DFT results

Cu (space group Fm-3m, cubic), randomly distributed O interstitials, 5.8 defects per 100 lattice sites
functional: PBEsol
typical nearest-neighbour O–O separation: 3.24 Å
typical separation of O from its nearest Cu neighbour: 1.96 Å
typical nearest-neighbour Cu–Cu separation: 2.46 Å

Pd2Si (space group P-62m, hexagonal), randomly distributed O interstitials, 3.2 defects per 100 lattice sites
functional: PBEsol
remark: many defects may have changed form on relaxing; a cell changed shape, which a film might not allow
typical nearest-neighbour O–O separation: 5.13 Å
typical separation of O from its nearest Si neighbour: 1.73 Å
typical separation of O from its nearest Pd neighbour: 2.33 Å
typical nearest-neighbour Si–Si separation: 3.37 Å
typical separation of Si from its nearest Pd neighbour: 2.40 Å
typical nearest-neighbour Pd–Pd separation: 2.78 Å

Ir (space group Fm-3m, cubic), randomly distributed O interstitials, 5.8 defects per 100 lattice sites
functional: PBEsol
typical nearest-neighbour O–O separation: 4.00 Å
typical separation of O from its nearest Ir neighbour: 1.96 Å
typical nearest-neighbour Ir–Ir separation: 2.59 Å

amorphous-phase Mo65O35, from a melt-quench simulation
functional: PBEsol
remark: a learned potential made the glass
typical distance from each O atom to its closest O neighbor: 2.55 Å
typical O-to-nearest-Mo distance: 2.02 Å
typical distance from each Mo atom to its closest Mo neighbor: 2.53 Å